Computed values

* Ag5Cu2Al5 in P3m1, +4.5% shear strain between [1-100] and [11-20]: optB88-vdW density of states within about 0.4 eV of the Fermi level 0.327 states/eV per atom, shear stress 0.650 GPa
* K₃NaCrCl₆ in R3̄m, no. 166, at 8 GPa: r2SCAN density of states within about 0.4 eV of the Fermi level 0.208 states/eV per atom, spin polarisation near the Fermi level 100 %, largest spin moment on one atom 3.746 μB
* Ru₂Ni₂Cu₃Al₇ in P4mm, no. 99: PBE density of states within about 0.4 eV of the Fermi level 0.301 states/eV per atom
* ZrTaAlC in P6₃mc, no. 186: optB88-vdW density of states within about 0.4 eV of the Fermi level 0.337 states/eV per atom
* Ni₈As₆BiSb in Fmm2, no. 42, +3% uniaxial strain along [001]: PBE density of states within about 0.4 eV of the Fermi level 0.622 states/eV per atom, energy relative to the unstrained cell 4.074 meV/atom, uniaxial stress, positive in tension 2.714 GPa
* IrRu₃O₈ in Cmmm, no. 65: WC density of states within about 0.4 eV of the Fermi level 0.585 states/eV per atom
* C14 TiMn₂, +3% uniaxial strain along [1-100]: revPBE density of states within about 0.4 eV of the Fermi level 1.276 states/eV per atom
* HfZrS3O in Amm2: r2SCAN density of states within about 0.4 eV of the Fermi level 0.045 states/eV per atom
* ScBP₂ in Amm2, no. 38, on the lattice of ScBAs2: PBEsol density of states within about 0.4 eV of the Fermi level 0.264 states/eV per atom
* WMo₂N₃ in C2/m, no. 12, +5.4% shear strain between [100] and [010]: PBEsol density of states within about 0.4 eV of the Fermi level 0.459 states/eV per atom, energy relative to the unstrained cell 24.75 meV/atom, shear stress 14.94 GPa
* TaIrSi in Pnma, no. 62: r2SCAN density of states within about 0.4 eV of the Fermi level 0.264 states/eV per atom
* ordered Ta₀.₅Nb₀.₅P in P6̄m2, no. 187: PBE density of states within about 0.4 eV of the Fermi level 0.242 states/eV per atom
* Fe in I4/mmm, no. 139, -0.5% biaxial strain in the (001) plane: PBE density of states within about 0.4 eV of the Fermi level 1.233 states/eV per atom, largest spin moment on one atom 1.588 μB, energy relative to the unstrained cell 0.871 meV/atom, mean in-plane stress, positive in tension -2.486 GPa [observed: unstrained Fe (γ (fcc), Fm-3m): ordered moment 0.7 μB (for Fe, approximate, metastable γ-Fe at low temperature)]
* HfSn3Te8 in R-3m: PBE density of states within about 0.4 eV of the Fermi level 0.644 states/eV per atom
* PdPt2Ni9 in Cmmm: PBE density of states within about 0.4 eV of the Fermi level 1.506 states/eV per atom, spin polarisation near the Fermi level -59.58 %, largest spin moment on one atom 0.728 μB
* Mo2V2S7Se in Pm: r²SCAN+rVV10 density of states within about 0.4 eV of the Fermi level 0.179 states/eV per atom, spin polarisation near the Fermi level -38.63 %, largest spin moment on one atom 0.962 μB
* MnFePtNi in Pmmm, -2.4% biaxial strain in the (001) plane: LDA density of states within about 0.4 eV of the Fermi level 0.994 states/eV per atom, largest spin moment on one atom 2.907 μB
* ZrW₂N₃ in C2/m, no. 12: PBE density of states within about 0.4 eV of the Fermi level 0.516 states/eV per atom
* Li₇Pb₂ in Cmmm, no. 65, +1.5% uniaxial strain along [100], other dimensions held: vdW-DF-C09 density of states within about 0.4 eV of the Fermi level 0.204 states/eV per atom
* W₃ReSe₈ in P6̄m2, no. 187, at 1.5 GPa: r2SCAN (remark: doubtful: the average over energy may be far from the value at the Fermi level itself, and can even change the other way) density of states within about 0.4 eV of the Fermi level 0.237 states/eV per atom
* SbB₅P₆ in P6̄2m, no. 189, at 2 GPa: LDA density of states within about 0.4 eV of the Fermi level 0.277 states/eV per atom
* TaSn₂ReS₈ in P2/m, no. 10: rev-vdW-DF2 density of states within about 0.4 eV of the Fermi level 0.519 states/eV per atom
* Ta₂NbN₃ in P6₃/mmc, no. 194: PW91 density of states within about 0.4 eV of the Fermi level 0.272 states/eV per atom
* WRu₃O₈ in Cmmm, no. 65: PBEsol density of states within about 0.4 eV of the Fermi level 0.513 states/eV per atom